We ran transition-state theory on optB88-vdW//r²SCAN+rVV10 on the reaction HfCl4 → HfCl3* + Cl* on a-Ta2O5 (4.7 OH/nm²) (in-plane cell area 1.27 nm², pressure of the gas 10 Pa) (remark: r2SCAN+rVV10 missed its lab check on sticking probabilities; an unconfirmed saddle; one patch of a glass that a learned potential made; the product can fall back, so it assumes a further step that takes 1 s; the slab has a lower form; with estimated vibrations) and found that its log10 of the net turnover frequency in s⁻¹ at 150 °C, neglecting competing reactions is -2.8, its log10 of the net turnover frequency in s⁻¹ at 250 °C, neglecting competing reactions is -2.4, its log10 of the net turnover frequency in s⁻¹ at 350 °C, neglecting competing reactions is -2.2 and its log10 of the net turnover frequency in s⁻¹ at 450 °C, neglecting competing reactions is -2.3.

We ran CCSD(T)//ωB97X-D3(BJ) on the gas-phase ion-pair formation e⁻ + MeCHO → CH2CHO⁺ (rearranged) + H⁻ + e⁻ (parent molecule: acetaldehyde) (remark: not checked against measurements) and found that its thermodynamic threshold (T = 0 K) is 12.41 eV.